Calculated properties

| crystal | system | theory | remark | ΔIIR gained per cell (equal-height single line) [km/mol] |
|---|---|---|---|---|
| hydroxylated α-cristobalite SiO2(101) (single silanols, 4.9 OH/nm²) | gain peak (mostly the O-H stretch of weakly hydrogen-bonded OH bonded to Si; the lower in wavenumber of 2 such) in the infrared difference spectrum (after less before, reacting groups only, field normal to the surface, 20 cm-1 line width) of the step Zn-O-H* + HfCl4 → Zn-O-HfCl3* + HCl (earlier: ZnMe2 binds at O-H and loses Me as CH4, then H2O replaces the grafted group's Me with OH, releasing CH4), cell covering 1.6 square nanometres | r2SCAN+rVV10 | not checked against measurements; the product may have lower forms | 110 |